Computed values

Crystal	Space group	System	Functional	Result
anatase (TiO2)	-	Ni_{Ti} center, spin-1/2 center with net charge -1 and nearly D_2d geometry	r2SCAN on HSE06 geometries	spin population summed over all Ni atoms 0.88 electrons; spin population summed over all O atoms 0.04 electrons; spin population summed over all Ti atoms 0.08 electrons
rutile SnO2	P42/mnm	Ni on Sn's site, charge +1, spin 1/2, about C2v symmetry	PBEsol on HSE06 geometries	spin population summed over all Ni atoms 0.01 electrons; spin population summed over all O atoms 1.02 electrons; spin population summed over all Sn atoms -0.03 electrons
monoclinic ZrO2	P21/c	Ni on Zr's site, charge -2, spin 1, about C1 symmetry	PBEsol on HSE06 geometries	spin population summed over all Ni atoms 1.58 electrons; spin population summed over all O atoms 0.38 electrons; spin population summed over all Zr atoms 0.04 electrons
wurtzite ZnO	P63mc	Ni on Zn's site, charge 0, spin 1, about Cs symmetry	DD-PBE0 on HSE06 geometries	spin population summed over all Ni atoms 1.78 electrons; spin population summed over all O atoms 0.21 electrons; spin population summed over all Zn atoms 0.01 electrons